[r2SCAN, for the best-conducting or the mean polarisation] Y3Ge2 (space group No. 127) (remark: above a zero of ε1 at 0.59 eV that is too damped to count): lowest plasmon resonance energy (max-conductivity or avg. polarization) = 14.86 eV
[PBEsol, for the best-conducting or the mean polarisation] ScTiAs (space group No. 129), wavelength: 633, thickness: 10 (remark: above a zero of ε1 at 0.94 eV that is too damped to count): lowest plasmon resonance energy (max-conductivity or avg. polarization) = 17.51 eV
[r2SCAN, for the best-conducting or the mean polarisation] LiMg3Ga3 (space group No. 63), wavelength: 633, thickness: 10: lowest plasmon resonance energy (max-conductivity or avg. polarization) = 12.76 eV
[r2SCAN, for the best-conducting or the mean polarisation] HfTi2N3 (space group Immm): lowest plasmon resonance energy (max-conductivity or avg. polarization) = 2.78 eV
[r2SCAN, for the best-conducting or the mean polarisation] A15 Ti3Pt (remark: above a zero of ε1 at 0.43 eV that is too damped to count): lowest plasmon resonance energy (max-conductivity or avg. polarization) = 13.50 eV
[r2SCAN, for the best-conducting or the mean polarisation] LaAu3Si2 (space group No. 12): lowest plasmon resonance energy (max-conductivity or avg. polarization) = 13.69 eV
[r2SCAN, for the best-conducting or the mean polarisation] K2Ag2In (space group No. 71): lowest plasmon resonance energy (max-conductivity or avg. polarization) = 4.50 eV
[r2SCAN, for the best-conducting or the mean polarisation] lithium hexaboride (LiB6) (space group No. 221): lowest plasmon resonance energy (max-conductivity or avg. polarization) = 2.29 eV
[r2SCAN, for the best-conducting or the mean polarisation] La6Rh3Pd (space group No. 146), wavelength: 633, thickness: 10: lowest plasmon resonance energy (max-conductivity or avg. polarization) = 10.51 eV
[PBEsol, for the best-conducting or the mean polarisation] B2 ScZn (space group No. 221), wavelength: 555, thickness: 200 (remark: above a zero of ε1 at 0.83 eV that is too damped to count): lowest plasmon resonance energy (max-conductivity or avg. polarization) = 13.03 eV
[r2SCAN, for the best-conducting or the mean polarisation] Heusler Co2MnSb: lowest plasmon resonance energy (max-conductivity or avg. polarization) = 1.26 eV
[r2SCAN, for the best-conducting or the mean polarisation] Ti3MoAl2 (space group No. 164) (remark: above a zero of ε1 at 0.19 eV that is too damped to count): lowest plasmon resonance energy (max-conductivity or avg. polarization) = 17.25 eV
[r2SCAN+rVV10, for the best-conducting or the mean polarisation] Ga3S4 (space group No. 215): lowest plasmon resonance energy (max-conductivity or avg. polarization) = 1.71 eV
[r2SCAN+D4, for the best-conducting or the mean polarisation] titanium(III) oxyfluoride (TiOF) (space group No. 123): lowest plasmon resonance energy (max-conductivity or avg. polarization) = 3.00 eV
[r2SCAN, for the best-conducting or the mean polarisation] La3Ge7 (space group No. 65): lowest plasmon resonance energy (max-conductivity or avg. polarization) = 14.70 eV
[r2SCAN, for the best-conducting or the mean polarisation] Hf3N (space group No. 167) (remark: above a zero of ε1 at 0.75 eV that is too damped to count): lowest plasmon resonance energy (max-conductivity or avg. polarization) = 13.89 eV
[r2SCAN+rVV10, for the best-conducting or the mean polarisation] Sc3Rh7P4 (space group C2/m) (remark: above a zero of ε1 at 1.03 eV that is too damped to count): lowest plasmon resonance energy (max-conductivity or avg. polarization) = 21.27 eV
[r2SCAN+rVV10, for the best-conducting or the mean polarisation] Zr3IrN (space group No. 63) (remark: above a zero of ε1 at 1.20 eV that is too damped to count): lowest plasmon resonance energy (max-conductivity or avg. polarization) = 14.07 eV
[r2SCAN, for the best-conducting or the mean polarisation] Sc4In3Al (space group No. 123), wavelength: 1064, thickness: 10 (remark: above a zero of ε1 at 1.35 eV that is too damped to count): lowest plasmon resonance energy (max-conductivity or avg. polarization) = 13.69 eV
[r2SCAN, for the best-conducting or the mean polarisation] Hf2Zr2AuC3 (space group No. 194) (remark: above a zero of ε1 at 0.91 eV that is too damped to count): lowest plasmon resonance energy (max-conductivity or avg. polarization) = 15.76 eV
[r2SCAN, for the best-conducting or the mean polarisation] YNiGeSi (space group No. 63) (remark: above a zero of ε1 at 1.19 eV that is too damped to count): lowest plasmon resonance energy (max-conductivity or avg. polarization) = 16.73 eV
[r2SCAN, for the best-conducting or the mean polarisation] Hf2CoIn (space group No. 12) (remark: above a zero of ε1 at 2.19 eV that is too damped to count): lowest plasmon resonance energy (max-conductivity or avg. polarization) = 15.71 eV
[r2SCAN, for the best-conducting or the mean polarisation] Cu7Zn9 (space group Pm-3m), wavelength: 633, thickness: 10: lowest plasmon resonance energy (max-conductivity or avg. polarization) = 2.41 eV
[r2SCAN, for the best-conducting or the mean polarisation] Sc4GeSe3 (space group No. 221) (remark: above a zero of ε1 at 1.39 eV that is too damped to count): lowest plasmon resonance energy (max-conductivity or avg. polarization) = 18.29 eV
[r2SCAN, for the best-conducting or the mean polarisation] TiNiGa (space group No. 189) (remark: above a zero of ε1 at 0.60 eV that is too damped to count): lowest plasmon resonance energy (max-conductivity or avg. polarization) = 15.63 eV
[PBEsol, for the best-conducting or the mean polarisation] Ni2GaS3 (space group No. 9), wavelength: 633, thickness: 10 (remark: above a zero of ε1 at 2.21 eV that is too damped to count): lowest plasmon resonance energy (max-conductivity or avg. polarization) = 20.97 eV
[r2SCAN+rVV10, for the best-conducting or the mean polarisation] Bi4Sb3Te (space group No. 164), wavelength: 633, thickness: 10: lowest plasmon resonance energy (max-conductivity or avg. polarization) = 14.68 eV
[r2SCAN, for the best-conducting or the mean polarisation] Mn4Fe2Ga3 (space group P-3m1) (remark: above a zero of ε1 at 1.91 eV that is too damped to count): lowest plasmon resonance energy (max-conductivity or avg. polarization) = 15.70 eV
[r2SCAN, for the best-conducting or the mean polarisation] Zr6MoZn5 (space group No. 65) (remark: above a zero of ε1 at 0.61 eV that is too damped to count): lowest plasmon resonance energy (max-conductivity or avg. polarization) = 15.75 eV
[r2SCAN+rVV10, for the best-conducting or the mean polarisation] Rh2SnSb (space group No. 26) (remark: above a zero of ε1 at 0.71 eV that is too damped to count): lowest plasmon resonance energy (max-conductivity or avg. polarization) = 17.89 eV
[r2SCAN, for the best-conducting or the mean polarisation] MoCr5 (space group No. 65) (remark: above a zero of ε1 at 0.60 eV that is too damped to count): lowest plasmon resonance energy (max-conductivity or avg. polarization) = 10.11 eV
[r2SCAN, for the best-conducting or the mean polarisation] YRuGa3 (space group No. 221) (remark: above a zero of ε1 at 0.93 eV that is too damped to count): lowest plasmon resonance energy (max-conductivity or avg. polarization) = 16.03 eV